At the DFT (r2SCAN) level, VCo2Pt (space group P4/mmm) (remark: doubtful) shows an electronic DOS in a window of about ±0.2 eV centered on the Fermi energy of 0.630 states/eV per atom, a Fermi velocity averaged over the Fermi surface of 3.031 10⁵ m/s, a spin polarisation in the vicinity of the Fermi level of -88.75 %, a G_H of 131.1 GPa, a Young's modulus (Voigt–Reuss–Hill average) of 321.5 GPa and a stiffness matrix element C11 of 342.5 GPa. According to DFT (r2SCAN), ScRu2As2 (space group I4/mmm) (at the lattice parameters of ScRu2P2) has an electronic DOS in a window of about ±0.2 eV centered on the Fermi energy of 0.370 states/eV per atom. At the DFT (r2SCAN) level, BaZn2Si (space group R3m) shows an electronic DOS in a window of about ±0.2 eV centered on the Fermi energy of 0.438 states/eV per atom, a Fermi velocity averaged over the Fermi surface of 4.007 10⁵ m/s, a G_H of 29.57 GPa, a Young's modulus (Voigt–Reuss–Hill average) of 73.41 GPa, a stiffness matrix element C11 of 97.02 GPa and a stiffness matrix element C12 of 33.24 GPa. According to DFT (PBEsol), TiTaRe3 (space group Fmm2) (pressure: 10 GPa) has an electronic DOS in a window of about ±0.2 eV centered on the Fermi energy of 0.607 states/eV per atom. According to LDA (VWN), PtLi7 (space group Fm-3m) ((001) in-plane biaxial strain of +3%) (remark: doubtful: the k-mesh, or the interpolation on it, may be too coarse) has an electronic DOS in a window of about ±0.2 eV centered on the Fermi energy of 0.372 states/eV per atom. According to BLYP, Zr2TiCN2 (space group P3m1) (+1.2% [0001]/[1-100] shear strain) has an electronic DOS in a window of about ±0.2 eV centered on the Fermi energy of 0.338 states/eV per atom. According to AM05, HfPd3Si5 (space group Imm2) has an electronic DOS in a window of about ±0.2 eV centered on the Fermi energy of 0.370 states/eV per atom. At the DFT (PBEsol) level, LaAg4Al2 (space group I4/mmm) shows an electronic DOS in a window of about ±0.2 eV centered on the Fermi energy of 0.412 states/eV per atom. At the DFT (PBEsol) level, HfTa2N (space group P4/nmm) shows an electronic DOS in a window of about ±0.2 eV centered on the Fermi energy of 0.641 states/eV per atom, a G_H of 81.70 GPa, a Young's modulus (Voigt–Reuss–Hill average) of 218.9 GPa, a stiffness matrix element C11 of 294.9 GPa, a stiffness matrix element C12 of 197.8 GPa and a stiffness matrix element C13 of 177.0 GPa. According to DFT (PBEsol), Rh3VAs4 (space group Pm) (remark: doubtful: two programs disagree under PBEsol) has an electronic DOS in a window of about ±0.2 eV centered on the Fermi energy of 0.631 states/eV per atom. At the DFT (r2SCAN) level, FeCo2Ga3 (space group P4/mmm) (+1% biaxial strain in the (001) plane) (remark: doubtful: the average over energy may be far from the value at the Fermi level itself, and can even change the other way) shows an electronic DOS in a window of about ±0.2 eV centered on the Fermi energy of 0.664 states/eV per atom. According to DFT (LDA), La2Ir3PdSi4 (space group P-4m2) has an electronic DOS in a window of about ±0.2 eV centered on the Fermi energy of 0.614 states/eV per atom. According to DFT (r2SCAN), YNiCu (space group Pmma) ((100) in-plane biaxial strain of +2%) has an electronic DOS in a window of about ±0.2 eV centered on the Fermi energy of 0.599 states/eV per atom, an E_strained − E_unstrained of 3.707 meV atom⁻¹ and a mean in-plane stress σ_∥ (positive = tensile) of 1.673 GPa. According to DFT (PBEsol), TiCu3 (space group Pm-3m) (on the lattice of TiPd3) has an electronic DOS in a window of about ±0.2 eV centered on the Fermi energy of 1.454 states/eV per atom, a Fermi velocity averaged over the Fermi surface of 2.319 10⁵ m/s, a spin polarisation in the vicinity of the Fermi level of 37.30 %, a G_H of 21.31 GPa, a Young's modulus (Voigt–Reuss–Hill average) of 58.61 GPa and a stiffness matrix element C12 of 73.58 GPa. At the hybrid DFT (HSE06) level, HfVCoSi2 (space group I-4m2) (at the lattice parameters of HfZrCoSi2) shows an electronic DOS in a window of about ±0.2 eV centered on the Fermi energy of 0.375 states/eV per atom, a spin polarisation in the vicinity of the Fermi level of 18.44 % and a maximum local spin moment of 2.630 Bohr magnetons. According to rMS-RPBEl, BaPtSi3 (space group I4mm) ((001)-plane biaxial strain: -4.5%, cell clamped out of plane) has an electronic DOS in a window of about ±0.2 eV centered on the Fermi energy of 0.279 states/eV per atom, an E_strained − E_unstrained of 64.69 meV atom⁻¹ and a mean in-plane stress σ_∥ (positive = tensile) of -12.95 GPa.